Simulation summary

| formula | space group | system | method | mean distance from Ni to its 7 nearest neighbours [Å] | mean distance from Pt to its 7 nearest neighbours [Å] |
|---|---|---|---|---|---|
| monoclinic Fe₄NiPtB₆ | No. 12 | superlattice with 2/2 periodicity | GGA-PBE | 2.158 | 2.255 |